Simulation summary

rev-vdW-DF2 gives the band of the Hf-Cl stretch of Cl bonded to Hf (the higher in wavenumber of 2 such; one mode per cell) at the reacting site after the step Ge-O-H* + HfCl4 → Ge-O-HfCl3* + HCl (earlier: GeCl4 binds at O-H and loses Cl as HCl, then H2O replaces the grafted group's Cl with OH, releasing HCl (three times)) on α-cristobalite SiO2(101) with 4.9 single silanols per nm² (1.6 nm² cell) (remark: the product may have lower forms) a mean length of the stretching bonds of 2.312 Å.
GGA-PBEsol gives the band of the antisymmetric W-F stretch of F bonded to Ru and W (one mode per cell) at the reacting site after the step WF5* → WF4* + F* (earlier: WF6 dissociates at its bond to F) on bare Ru(0001) (1.0 nm² cell) (remark: the product may have lower forms) a mean length of the stretching bonds of 1.940 Å.